DFT results

Formula & Symmetry & Case & Functional & Lowest Γ-point phonon frequency excluding acoustic modes (imaginary reported as negative) [1/cm] \\
\hline
2H-indium(III) arsenide & - & +2% uniaxial strain along [11-20] & LDA & 36.30 \\
ZnCo2Nb & Fm-3m & - & PBEsol & 204.5 \\